* trigonal SrRhPdO6 in P312, no. 149: N12 ΔH_f -0.95 eV per atom
* trigonal MgPb2Zn3Te6 in P3m1, no. 156: PBEsol ΔH_f -0.33 eV per atom
* monoclinic Pd4Te3SeBr8 in Cm, no. 8: rev-vdW-DF2 ΔH_f -0.53 eV per atom
* Na2SrSe2 in P-3m1: HSE06 ΔH_f -1.60 eV per atom
* orthorhombic Cu2TiSe2Te in Imm2, no. 44: PET-OMat-S (machine-learned potential) ΔH_f -0.44 eV per atom
* BaBiSe3 in P-1: r2SCAN (remark: doubtful: it includes the strain energy of another functional's geometry) ΔH_f -1.03 eV per atom
* monoclinic Ir3Ag4Cu in P2/m, no. 10: r2SCAN ΔH_f 0.43 eV per atom
* tetragonal FeAu9Cu2 in P4/mmm, no. 123: PBEsol ΔH_f 0.04 eV per atom
* Li3AsO4 in P-43n: r2SCAN ΔH_f -2.01 eV per atom [measured: Li3AsO4 (Pmn21): formation enthalpy = -1702.4 kJ/mol, or -2.2055 eV/atom (298 K)]
* trigonal La2Cu6Al in P-3m1, no. 164: PBEsol ΔH_f -0.15 eV per atom
* tetragonal HgCdSeTe in P-4m2, no. 115: PET-OMat-S (machine-learned potential) ΔH_f -0.35 eV per atom
* Ta4Al in Fmmm: r2SCAN ΔH_f -0.08 eV per atom [measured: Ta4Al (phase not stated): formation enthalpy = -43.5 kJ/mol (298 K, Knudsen effusion mass spectrometry)]
* cubic NbB12 in Fm-3m, no. 225: r2SCAN ΔH_f -0.03 eV per atom
* triclinic Ni2Pd2Au3In2 in P-1, no. 2, P-1 ordering, 57% unlike pairs: PBEsol ΔH_f -0.20 eV per atom
* tetragonal KNi2Te2 in I4/mmm, no. 139: LDA ΔH_f -0.32 eV per atom
* monoclinic FePt2Ni in P2/m, no. 10: SevenNet-l3i5 (machine-learned potential) ΔH_f -0.10 eV per atom
* VAg2 in Immm: LDA (remark: not the ground state; doubtful: it includes the strain energy of another functional's geometry) ΔH_f 0.38 eV per atom
* orthorhombic POCl3 in Pmn21, no. 31: r²SCAN+D3(BJ) ΔH_f -1.25 eV per atom [measured: POCl3 (phase not stated): formation enthalpy = -628.9 kJ/mol (298 K)]
* CdBe3S3Se in Pmm2: PBEsol ΔH_f -0.85 eV per atom
* Pd4AgGa in Cmmm: optB88-vdW (remark: doubtful: it includes the strain energy of another functional's geometry) ΔH_f -0.27 eV per atom
* Zr3AlTe in Cmcm: r²SCAN+SOC ΔH_f -0.46 eV per atom
* GeSi5 in C222: mBEEF ΔH_f 0.01 eV per atom
* trigonal Sn2ZrS3Te3 in P3m1, no. 156: HSE06 (remark: doubtful: it includes the strain energy of another functional's geometry) ΔH_f -0.59 eV per atom
* rhombohedral ordered Mg0.6Cd0.4S in R3m, no. 160: LAK (remark: doubtful: it includes the strain energy of another functional's geometry) ΔH_f -1.27 eV per atom
* trigonal BaSrHg2P2 in P-3m1, no. 164: PBEsol ΔH_f -0.61 eV per atom
* C26H10N4O4 in P-1: r²SCAN+rVV10 ΔH_f 0.04 eV per atom
* monoclinic HgInPb in C2/m, no. 12: HSE06 (remark: doubtful: it includes the strain energy of another functional's geometry) ΔH_f 0.06 eV per atom
* SrSnCuSe3 in P21/m: r2SCAN ΔH_f -0.95 eV per atom
* triclinic Pd7Al in P-1, no. 2: r²SCAN+SOC (remark: doubtful: it includes the strain energy of another functional's geometry) ΔH_f -0.34 eV per atom
* monoclinic Fe3In4 in C2/m, no. 12: PET-OMat-S (machine-learned potential) ΔH_f 0.20 eV per atom
* NiOBr in Pmmn: HSE06 (remark: doubtful: it includes the strain energy of another functional's geometry) ΔH_f -0.74 eV per atom
* trigonal In3Ag2Co2Sb3 in P3m1, no. 156: LDA (remark: doubtful: it includes the strain energy of another functional's geometry) ΔH_f 0.00 eV per atom